Simulation summary

Calculations on aqueous Sn-O scission with HF as the etching species (Sn(OH)-OSnOH cluster for SnO) (3 extra explicit H2O, [etchant] = 1 M, incoming ligand coordinates to the metal first) with PBE0-D3(BJ)/SMD//B3LYP-D4 (remark: this method missed its lab check; the change with temperature is unreliable; rough, as its top isn't a saddle; the metal has fewer neighbors than in many solids, so may react far more easily than its film; the metal may hold too few waters; ωB97M-V's barriers on metals are below measured ones; forms with a further bridge, which can be much lower, were left out) yield a log10 of the Eyring rate per bond in s⁻¹ (80 °C, 1 mol/L of etchant) of 7.9.

Calculations on the SiH3CH3* → SiH2CH3* + H* elementary reaction on Si-terminated IrSi ((011) facet, axes b < a < c) with an F precoverage of 5.1 per nm² (cell cross-section 1.57 nm^2) with rev-vdW-DF2 yield a Si-H distance in the transition state (breaking bond) of 1.71 Å, a magnitude of the transition state's imaginary frequency (rigid slab) of 71 cm-1, a net Bader charge on the adsorbate in the transition state of 0.28 e and a zero-point correction to the forward barrier of 0.00 eV.